Simulation summary

At the RPBE on rescaled r²SCAN geometries level, a free-standing 0.42 nm thick (110) film of OsSi [Pm-3m] (2 atomic layers) shows a N(EF) of 1.02 states/(eV atom).

At the PBEsol on rescaled r²SCAN geometries level, a freestanding [2-1-10]-oriented nanowire, 1.03 nm in diameter, of titanium [P6_3/mmc, #194] (14 atoms per period) (remark: a lower magnetic state may have been missed) shows a N(EF) of 1.61 states/(eV atom).

According to PBEsol on rescaled r²SCAN geometries, a freestanding [100]-oriented nanowire, 0.99 nm in diameter, of tantalum nitride [Fm-3m, #225] (32 atoms per unit cell, composition Ta16N16) (remark: functionals differ widely on its moments) has a N(EF) of 0.877 states/(eV atom).

According to LDA on PBEsol geometries, Ru randomly substituted for Al in aluminum [Fm-3m, #225] (2.9 for every 100 atomic sites of the perfect crystal) has a N(EF) of 0.39 states/(eV atom).

At the r²SCAN on PBEsol geometries level, Mo randomly substituted for Ir in iridium [Fm-3m, #225] (2.9 for every 100 atomic sites of the perfect crystal) shows a N(EF) of 0.83 states/(eV atom).

At the r2SCAN meta-GGA level, a freestanding [2-1-10]-oriented nanowire, 1.2 nm in diameter, of Al3Pd2 [P-3m1, #164] (30 atoms per unit cell, composition Al18Pd12) shows a N(EF) of 0.331 states/(eV atom).

According to LDA on PBEsol geometries, S randomly substituted for Si in titanium disilicide [Fddd, #70] (defect-to-lattice-site ratio 6.2:100, corresponding to 9% of the silicon positions) has a N(EF) of 0.26 states/(eV atom).

According to PBEsol on rescaled r²SCAN geometries, a freestanding 0.48 nm (10-10) film of rhenium [P6_3/mmc, #194] (4-atomic-layer slab, Re-terminated on both sides with an unrelaxed first interlayer spacing of 0.80 Å) has a N(EF) of 0.824 states/(eV atom).

According to PBEsol on rescaled r²SCAN geometries, a freestanding [2-1-10]-oriented nanowire, 0.85 nm in diameter, of Al3Ni2 [P-3m1, #164] (17 atoms per unit cell, composition Al10Ni7) has a N(EF) of 0.639 states/(eV atom).

According to r2SCAN meta-GGA, a freestanding 1.17 nm (001) film of tantalum arsenide [I4_1md, #109] (non-symmetric slab, 8 layers of atoms, tantalum-terminated upper face decorated with ordered hydrogen adatoms at an areal density of 8.4 nm⁻²) has a N(EF) per atom of the conductor of 0.431 states/(eV atom).

At the LDA on PBEsol geometries level, Si randomly substituted for La in lanthanum disilicide [I4_1/amd, #141] (defect-to-lattice-site ratio 6.2:100, corresponding to 19% of the lanthanum positions) (remark: many defects may have changed form on relaxing; not fully relaxed) shows a N(EF) of 0.51 states/(eV atom).

At the GGA-PBEsol level, Co randomly substituted for Si in cobalt disilicide [Fm-3m, #225] (9% of Si sites or 5.8 defects per 100 total sites, initial magnetic moments parallel) shows a N(EF) of 0.47 states/(eV atom).